Computed values

[LDA] polar orthorhombic (Pca21) HfO2 with Sc on 12.5% of the cation sites and F on 6.25% of the anion sites, stress-free, one quasi-random Hf28Sc4O60F4 cell (remark: not checked against measurements): mean optical dielectric constant = 5.00
[LAK on r2SCAN geometries] non-crystalline In-Ga oxide of metal composition In:Ga = 1:5, O atom (bonded to 1 In and 2 Ga; 3.54 Å from the defect) at interstitial H (charge +1; as a hydroxyl; nearest metals Ga at 2.4 Å, Ga at 2.5 Å, In at 2.7 Å, Ga at 2.8 Å and Ga at 3.0 Å) (remark: such values missed their lab check; a learned potential made the glass): electric quadrupole coupling constant C_Q of the O-17 nucleus = -4.18 MHz
[transition-state theory on optB88-vdW//r2SCAN+rVV10] amorphous HfO2 with 6.7 OH/nm², reaction Hf(NMe2)4 → HfC8H24N4(H)* (in which the surface's O-H bond parts, with what it took from the surface in brackets; Hf(NMe2)4 = tetrakis(dimethylamido)hafnium) at a full inhibitor layer of hexanethiol (bound by HexSH + OH* → C6H13S* + H2O; 4.2 per nm²), in-plane cell area 1.19 nm², pressure of the gas 10 Pa (remark: not checked against measurements; one patch of a glass that a learned potential made; other bonds change too; the product can fall back, so it assumes a further step that takes 1 s; with estimated vibrations): base-10 logarithm of the per-site net rate in s⁻¹ at 150 °C, assuming no competing reactions = -19.2, base-10 logarithm of the per-site net rate in s⁻¹ at 250 °C, assuming no competing reactions = -17.3, base-10 logarithm of the per-site net rate in s⁻¹ at 350 °C, assuming no competing reactions = -17.5
[PBEsol on HSE06 geometries] zinc-blende SiGe [F-43m], vacancy of Ge next to a vacancy of Si, an ordered alloy, charge +1, spin 1/2, about Cs symmetry, nucleus: Ge with 3 Si at 2.38 to 2.40 Å, 6.11 Å from the atom with the most spin: ∫(ρ↑ − ρ↓) dV over the atom's Voronoi cell = 0.196 electrons
[B3LYP-D4/C-PCM] fifth transition state in the aqueous cleavage of the Si-N bond of Si(NH2)2F-NHSiH3 (a cluster model of silicon nitride) by HF2⁻ with NH4⁺, 3 further explicit waters, etchant at 1 mol/L, its parts already together, associative path; at this point: H transfer: length of the Si–N bond to the leaving group = 1.961 angstrom, imaginary frequency (absolute value) = 942 1/cm
[r2SCAN+rVV10] C on N's site in free-standing monolayer h-BN (remark: a lower bound, as the guest's own compounds aren't counted; not checked against measurements): formation energy in the neutral charge state in the B-rich limit, with C referenced to graphite = 1.79 eV, formation energy in the neutral charge state in the N-rich limit, with C referenced to graphite = 4.47 eV
[harmonic transition-state theory on rev-vdW-DF2] AlCl* dissociation to Al* and Cl* on Al-terminated Al3Ti(110) (remark: this method missed its lab check on barriers): log10 of the forward rate constant in s⁻¹ at 200 °C = 5.3, log10 of the forward rate constant in s⁻¹ at 300 °C = 6.5, log10 of the forward rate constant in s⁻¹ at 400 °C = 7.4, log10 of the backward rate constant in site⁻¹ s⁻¹ at 300 °C and unit coverages = 9.2, log10 of the fraction of gas-phase collisions with the surface that lead to reaction at 300 °C = 0.0
[HSE06] yttrium rhodium silicide (YRh3Si2) [P6/mmm], crystal structure from r2SCAN: resistivity–mean free path product for transport along a, constant-λ approximation = 42.6 ×10⁻¹⁶ Ω m², (ρ₀λ)_c, constant mean free path = 7.33 ×10⁻¹⁶ Ω m², ρ0λ from the directionally averaged conductivity in the constant-mean-free-path approximation = 16.4 ×10⁻¹⁶ Ω m²
[r²SCAN] low-density amorphous InGaZnO4 (5.53 g/cm³), O atom (bonded to 2 In and 2 Zn; 3.42 Å from the defect) at an O vacancy holding one H (charge -1; as H on metal; the missing O was bonded to 2 In and 1 Ga; nearest metals In at 1.9 Å, Ga at 1.9 Å, In at 2.1 Å, Zn at 3.9 Å and Zn at 3.9 Å) (remark: such values missed their lab check; a learned potential made the glass; metals trap two of the electrons, and in HSE06 such forms are almost never as stable as charge +1): electric quadrupole coupling constant C_Q of the O-17 nucleus = 2.77 MHz, EFG asymmetry parameter η = 0.62
[r2SCAN on r2SCAN+rVV10 geometries] clean (010)-oriented NiSi surface (Pnma convention, b shorter than a and c), reacted SiCl2 (split into ClSi (on Ni and Si) and Cl (on Si)), at a coverage of 0.89/nm² (remark: the thin slab distorts; the surface is metastable, as it has a lower form; other products may be lower): Φ (with adsorbate) = 5.18 eV
[r2SCAN + Boltzmann transport with a constant mean free path] zirconium nickel phosphide (Zr4NiP) [P4/mcc], crystal structure from r2SCAN (remark: not checked against measurements): transverse orbital magnetoresistance Δρ/ρ at Bλ = 100 T nm (averaged over three axes) = 5.5 %, transverse orbital magnetoresistance Δρ/ρ at Bλ = 1000 T nm (averaged over three axes) = 120 %, longitudinal orbital magnetoresistance Δρ/ρ at Bℓ = 100 T nm, averaged over three axes = 2.1 %, longitudinal orbital magnetoresistance Δρ/ρ at Bℓ = 1000 T nm, averaged over three axes = 27 %
[ωB97M-V//r2SCAN+rVV10] BuPO3H2 adsorbed on α-cristobalite SiO2(101) with 4.9 single silanols per nm², adsorbed as the whole molecule, 0.61 per square nanometre (remark: the same calculation in r2SCAN+rVV10 missed its lab check): energy of adsorption, negative when adsorption is favorable = -1.34 eV
[transition-state theory on rev-vdW-DF2//r2SCAN+rVV10] Ru(0001) (clean surface), reaction Ru(C6H6)(chd) → Ru(chd)* + C6H6* (Ru(C6H6)(chd) = (benzene)(1,3-cyclohexadiene)ruthenium), in-plane cell area 1.01 nm², pressure of the gas 10 Pa (remark: this method missed its lab check on sticking probabilities; a higher saddle may lie on the way; crowded by its periodic images; the adsorbed molecule has a nearly broken bond; the product can fall back, so it assumes a further step that takes 1 s; the saddle covers only part of the step; with estimated vibrations): base-10 logarithm of the per-site net rate in s⁻¹ at 150 °C, assuming no competing reactions = 3.0, base-10 logarithm of the per-site net rate in s⁻¹ at 250 °C, assuming no competing reactions = 3.3, base-10 logarithm of the per-site net rate in s⁻¹ at 350 °C, assuming no competing reactions = 3.0, base-10 logarithm of the per-site net rate in s⁻¹ at 450 °C, assuming no competing reactions = 2.8
[r2SCAN-D4//PBE0-D3(BJ)] gas-phase reaction Hf(MeCp)Et3 → Hf(MeCp)Et2 + Et (remark: not checked against measurements): BDE at 298 K = 276.5 kJ mol⁻¹
[a collision-limit estimate on ωB97M-V//PBE0-D3(BJ)] the gas-phase reaction SnH3(iBu) → SnH3 + iBu (remark: not checked against measurements): upper-limit estimate of log10(k∞ / s⁻¹) at T = 200 °C = -11.4, upper-limit estimate of log10(k∞ / s⁻¹) at T = 300 °C = -6.1, upper-limit estimate of log10(k∞ / s⁻¹) at T = 400 °C = -2.4
[optB88-vdW//r2SCAN+rVV10] amorphous Ta2O5 with 4.7 OH/nm², inhibitor layer of bis(dimethylamino)dimethylsilane (bound by SiMe2(NMe2)2 + H* → SiC4H12N* + C2H7N), lateral cell area: 1.27 nm² (remark: r2SCAN+rVV10 missed its lab check on layers' densities and losses; one patch of a glass that a learned potential made; the slab has a lower form): saturation packing density, limited by available sites or by a loss of over 1.0 eV in energy gain relative to the first molecule = 3.1 molecules per nm²
[r2SCAN+rVV10 on rescaled PBEsol geometries] Ir (iridium) [Fm-3m], (557)-oriented surface, stepped surface with (111) terraces, unreconstructed (remark: not checked against measurements): work function = 5.49 eV [experiment: Ir (fcc (A1), Fm-3m): work function 5.4 eV]
[r2SCAN-D4//ωB97X-D3(BJ)] ion-pair dissociation of gaseous Zr(NH2) into Zr⁺ and NH2⁻ by electron impact (remark: not checked against measurements; a ground state's spin is unsure; an atom's spin-orbit lowering may be too small): thermochemical threshold Eth(0 K) = 9.77 eV
[scalar-relativistic MP2] isolated Ge⁰–Pb⁰ atom pair, lowest-energy state found, classical scattering from the repulsive branch, as a function of c.m. collision energy (remark: not checked against measurements): σm at 100 eV = 4.86 Å², σm at 300 eV = 3.20 Å²
[RPBE//rev-vdW-DF2] reaction Mo((CH3)3CN)(NH)* → Mo((CH3)3CN)* + NH* on Mo/N-terminated β-Mo2N(001) (remark: this method puts whole depositions too far uphill; the program warned about an electronic state): reaction energy at infinite separation of the adsorbed species = 1.02 eV
[LAK] lanthanum nickel silicide (LaNi2Si) [R-3m], crystal structure from r2SCAN: average Fermi velocity = 5.93 ×10⁵ m/s
[rev-vdW-DF2] *BHCl → *BH + *Cl over Mo(110) (remark: this method missed its lab check): barrier height from the adsorbed reactant to the transition state = 0.29 eV
[r²SCAN] ferroelectric lithium tantalate, hafnium on the lithium site (remark: the spin is unsure): number of unpaired electrons in the +3 charge state = 0.0, number of unpaired electrons in the +2 charge state = 1
[PBEsol] D024 TiPt3, crystal structure from r2SCAN: resistivity–mean free path product for transport along a, constant-λ approximation = 78.2 ×10⁻¹⁶ Ω m², (ρ₀λ)_c, constant mean free path = 50.6 ×10⁻¹⁶ Ω m², ρ0λ from the directionally averaged conductivity in the constant-mean-free-path approximation = 66.2 ×10⁻¹⁶ Ω m²
[r²SCAN] O interstitial in an amorphous HfO2 stack between TaN(001) electrodes with 4.8 nm⁻² excess O, 3.2 Å into the electrode, measured from interface 1, 8.0×10¹³/cm² (remark: one site in one model; includes a wider rearrangement of the stack; only its sign was checked against measurements): ΔΦB,n (> 0 when the effective work function increases) = 0.03 eV
[r2SCAN+SOC] molybdenum sulfide (Mo3S4) [R-3], crystal structure from r2SCAN: areal ballistic conductance for transport normal to the (0001) plane = 0.216 ×10¹⁵ S/m², areal ballistic conductance for transport normal to the (10-10) plane = 0.199 ×10¹⁵ S/m², areal ballistic conductance for transport normal to the (11-20) plane = 0.199 ×10¹⁵ S/m², areal ballistic conductance for transport normal to the (10-11) plane = 0.205 ×10¹⁵ S/m²
[r2SCAN ΔSCF on HSE06 geometries] amorphous HfO2 on amorphous InGa3Zn2O8, Zn atom (bonded to 2 O at 1.91 to 1.98 Å and 1 In at 2.76 Å; 1.6 Å from the defect's centre; 3.3 Å into the amorphous InGa3Zn2O8 from the interface) at an O vacancy (charge 0; 2.5 Å into the amorphous InGa3Zn2O8 from the interface) in a stack (remark: atoms' shifts narrowly missed their lab check; one small model of the interface): ΔBE (Zn 2p, same atom, with defect minus without) = 0.19 eV
[B3LYP-D4/C-PCM] intermediate in the aqueous cleavage of the Si-Cl bond of Si(OSiH3)(OH)2-Cl (a cluster model of SiO2 with leftover Cl) by HF, 3 further explicit waters, etchant at 1 mol/L, associative path; at this point: adduct: length of the Si–Cl bond to the leaving group = 2.427 angstrom, silicon–fluorine distance in the new bond = 1.692 angstrom, angle θ between the newly formed bond and the bond to the leaving group (LG) = 176 °
[PBE0-D3(BJ)//ωB97X-D3(BJ)] gas-phase dissociation 1-C4H8 → CH3CH2CHCH + H, parent molecule: 1-butene (remark: not checked against measurements): bond dissociation energy at 0 K = 4.57 eV
[RPBE] a single Pt adatom on Ag(111) (remark: the same calculation in r2SCAN+rVV10 missed its lab check on barriers): ΔE_hop, easy direction = 0.044 eV
[PBEsol] hydroxylated (10-10) surface of wurtzite ZnO (3.0 terminal OH/nm², 3.0 bridging OH/nm², 3.0 H2O/nm²), band of the Zn-O stretch of OH2 bonded to Zn (mixed with the skeletal bend at Zn bonded to four O; 4 modes per cell), lateral cell size 1.3 nm² (remark: not checked against measurements): absolute IR intensity A per cell (E-field perpendicular to the surface) = 19 km/mol
[r2SCAN+rVV10] single Ir atom on freestanding monolayer 1H-WS2 with an O_S substitutional defect in the upper face (remark: this method missed its lab check; a lower state that displaces an atom of the sheet isn't counted): binding energy at the global-minimum site with respect to the free atom, positive if bound = 2.80 eV, adsorption energy at the most stable site relative to bulk Ir, negative if more stable than the bulk = 4.78 eV, relative energy of the deepest site (zero: adatom on pristine sheet) = 0.01 eV